Simulation summary

Q: What does HSE give for Si on C's site near the interface of SiO2 on 4H-SiC(11-20) (2.0 Å into the 4H-SiC from interface 2, at a site bonded to 4 Si, Fermi level at the VBM of 4H-SiC, against Si and graphite) (remark: one site in one model; not checked against measurements)?
A: The defect formation energy in charge state +1 is 2.01 eV, the defect formation energy in charge state 0 is 2.59 eV and the defect formation energy in charge state -1 is 5.87 eV.

Task: estimate the RPBE//rev-vdW-DF2 result for HCO adsorbed on N/Ti-terminated TiN(100) (remark: the same calculation in rev-vdW-DF2 missed its lab check).
Answer: ΔE_form with CH4, H2O and H2 gases as the energy reference 2.51 eV

Task: estimate the r²SCAN+rVV10//rev-vdW-DF2 result for CH3C(O)CC(CH)O adsorbed on the Ir(211) surface (remark: the same calculation in rev-vdW-DF2 missed its lab check).
Answer: ΔE_form with CH4, H2O and H2 gases as the energy reference 5.01 eV

Task: estimate the RPBE//rev-vdW-DF2 result for cyclic CCCHCHCHCH adsorbed on Al-terminated RuAl(100) (remark: the same calculation in rev-vdW-DF2 missed its lab check).
Answer: ΔE_form (ref. CH4(g) and H2(g)) 7.76 eV

Q: What does optB88-vdW//rev-vdW-DF2 give for MoCpCl2 adsorbed on Mo(110) (remark: the same calculation in rev-vdW-DF2 missed its lab check; some starts fell apart, so it may be short-lived)?
A: The reaction energy to form it from solid molybdenum and gaseous CH4, HCl and H2 is 0.99 eV.

Q: What does HSE give for interstitial O in a non-crystalline In-Ga-Zn mixed oxide (In:Ga:Zn = 3:1:2 by moles of metal) (site with a peroxide configuration at q = 0, O–Ga = 1.89 Å and O–In = 2.25 Å on one O, O–In = 2.29 and 2.31 Å on the other, EF at the CBM, referenced to ½O2) (remark: a learned potential made the glass; not checked against measurements, and a related check on crystals missed; one site in one model)?
A: The formation energy in charge state 0 is 0.73 eV and the formation energy in charge state -2 is -0.74 eV.

Task: estimate the r²SCAN+rVV10//rev-vdW-DF2 result for CH2C(CH2)NCHC adsorbed on Si-terminated NiSi2(111) (remark: the same calculation in rev-vdW-DF2 missed its lab check).
Answer: ΔE_form with CH4, NH3 and H2 gases as the energy reference 6.78 eV

Q: What does HISS give for one added water molecule (whole or as two hydroxyls) in amorphous In-Ga oxide (In:Ga = 1:2) (at a site beside a void where it rests at charge 0 as two hydroxyls, with O bonded to Ga at 1.92 Å, Ga at 2.12 Å, In at 2.48 Å, and O bonded to Ga at 1.98 Å, Ga at 1.98 Å, Fermi level at the conduction band minimum, against water vapour) (remark: a learned potential made the glass; not checked against measurements, and a related check on crystals missed; without dispersion; one site in one model)?
A: The formation energy in charge state 0 is -0.97 eV.